DFT results

r2SCAN gives VMnRuGe in F-43m a mean atoms-in-molecules (AIM) basin volume for V of 9.2 Å3, a mean atoms-in-molecules (AIM) basin volume for Mn of 11.4 Å3, a mean atoms-in-molecules (AIM) basin volume for Ru of 16.2 Å3 and a mean atoms-in-molecules (AIM) basin volume for Ge of 13.2 Å3.
r2SCAN predicts that SrLa2In2 in P4/mbm has a mean atoms-in-molecules (AIM) basin volume for Sr of 27.0 Å3, a mean atoms-in-molecules (AIM) basin volume for La of 30.9 Å3 and a mean atoms-in-molecules (AIM) basin volume for In of 43.8 Å3.
r2SCAN gives Ba2BN2Cl in I4132 a mean atoms-in-molecules (AIM) basin volume for Ba of 26.5 Å3, a mean atoms-in-molecules (AIM) basin volume for B of 3.3 Å3, a mean atoms-in-molecules (AIM) basin volume for N of 20.9 Å3 and a mean atoms-in-molecules (AIM) basin volume for Cl of 35.3 Å3.
r²SCAN+U gives RbMn2PuI8 in P-3 a mean atoms-in-molecules (AIM) basin volume for Rb of 37.0 Å3, a mean atoms-in-molecules (AIM) basin volume for Mn of 16.6 Å3, a mean atoms-in-molecules (AIM) basin volume for Pu of 23.2 Å3 and a mean atoms-in-molecules (AIM) basin volume for I of 54.5 Å3.